V15Mn (Cmmm)
functional: r²SCAN
nearest neighbours (V–Mn): 2.54 Å
nearest neighbours (V–V): 2.56 Å

NiPtCu (Imm2)
functional: r²SCAN
nearest neighbours (Pt–Cu): 2.58 Å
nearest neighbours (Ni–Cu): 2.60 Å

CaLaCo (P$\bar{3}$m1)
functional: r²SCAN
nearest neighbours (Co–Co): 2.31 Å
nearest neighbours (La–Co): 3.03 Å
nearest neighbours (Ca–Ca): 3.97 Å

La$_{3}$Pd$_{20}$Ge$_{6}$ (Fm$\bar{3}$m)
functional: r²SCAN
nearest neighbours (Pd–Ge): 2.48 Å
nearest neighbours (La–Pd): 2.91 Å

ordered AgTe$_{0.5}$S$_{0.5}$ (P1)
functional: r²SCAN
nearest neighbours (Ag–S): 2.41 Å
nearest neighbours (Te–S): 2.46 Å

SrCu$_{2}$Ge$_{2}$ (I4/mmm)
functional: r²SCAN
nearest neighbours (Cu–Ge): 2.47 Å
nearest neighbours (Sr–Ge): 3.27 Å

La8IrAl2 (C2/m)
functional: r²SCAN
nearest neighbours (La–Ir): 2.83 Å
nearest neighbours (La–La): 3.14 Å
nearest neighbours (La–Al): 3.30 Å

Ca5Ge5Si2 (C2/m)
functional: r²SCAN
nearest neighbours (Ge–Si): 2.36 Å
nearest neighbours (Ge–Ge): 2.83 Å
nearest neighbours (Ca–Ge): 3.02 Å

NaPb$_{2}$PuBr$_{8}$ (P$\bar{1}$)
functional: r²SCAN+U
nearest neighbours (Pu–Br): 2.89 Å
nearest neighbours (Pb–Br): 2.94 Å
nearest neighbours (Na–Br): 2.99 Å

Pb$_{3}$CdSe$_{4}$ (R$\bar{3}$m)
functional: r²SCAN+rVV10
nearest neighbours (Cd–Se): 2.88 Å
nearest neighbours (Pb–Se): 3.05 Å

tetragonal CsCaIBr₂ (#140)
functional: r²SCAN+rVV10
nearest neighbours (Ca–Br): 2.86 Å
nearest neighbours (Ca–I): 3.11 Å
nearest neighbours (Cs–Br): 3.75 Å

Ac$_{5}$Zr$_{2}$O$_{12}$ (C2/m)
functional: r²SCAN
nearest neighbours (Zr–O): 2.08 Å
nearest neighbours (Ac–O): 2.51 Å